Simulation summary

An O atom (bonded to 1 In, 1 Ga and 1 Zn; 3.92 Å from the defect) (the higher in coupling of 2 such) at interstitial H (charge +1; as a hydroxyl; nearest metals Zn at 2.5 Å, Ga at 2.6 Å, Zn at 2.6 Å, In at 2.6 Å and In at 2.8 Å) in low-density a-InGaZnO4 model with ρ = 4.75 g·cm⁻³ was studied in r²SCAN (remark: such values missed their lab check; a learned potential made the glass), where its C_Q(¹⁷O) equals 4.25 MHz and its asymmetry parameter of the nuclear quadrupole interaction equals 0.20.
An O atom (bonded to 4 In; 3.93 Å from the defect) at interstitial H (charge -1; as a hydroxyl; nearest metals In at 2.6 Å, In at 2.7 Å, In at 2.8 Å, In at 2.9 Å and In at 3.1 Å) in indium gallium oxide (amorphous, 3 In per 1 Ga) was studied in r²SCAN (remark: such values missed their lab check; a learned potential made the glass; it may ionize in a larger cell; metals trap two of the electrons, and in HSE06 such forms are almost never as stable as charge +1; the sign means little, as η is near 1), where its C_Q(¹⁷O) equals -1.86 MHz and its asymmetry parameter of the nuclear quadrupole interaction equals 0.98.